At the ωB97M-V//ωB97X-D3(BJ) level, gaseous Co(NMe2) (name: (dimethylamido)cobalt) shows a Co 4s character of the added electron's orbital in the geometry-optimised anion of 65 %, a Co 3d character of the added electron's orbital in the geometry-optimised anion of 27 %, an excess-electron orbital weight outside the occupied free-atom shells (relaxed anion) of 5 % and a root-mean-square radius of the excess electron's orbital at the optimized anion geometry of 1.9 angstrom.
At the ωB97M-V//ωB97X-D3(BJ) level, the reaction AsO₂H⁺(g) → AsO₂(g) + H⁺(g) (remark: not checked against measurements) shows a D(0 K) of 4.54 eV.
At the B2GP-PLYP-D3(BJ)//ωB97X-D3(BJ) level, the gas-phase bond fission of SbClBr yielding SbCl + Br (remark: not checked against measurements) shows a bond dissociation energy at 0 K of 2.68 eV.
At the optB88-vdW//rev-vdW-DF2 level, the reaction O2* → 2 O* on Ir(111) precovered with 1.9 acac per nm² (1.61 nm² cell, acac: acetylacetonate) (remark: the same calculation in rev-vdW-DF2 missed its lab check on clean surfaces' barriers; the barrier may be too high, as the path starts above the reactants' lowest state; any barrier to entering the layer is left out) shows an E_a,app (from the gas-phase reactant) of -1.61 eV.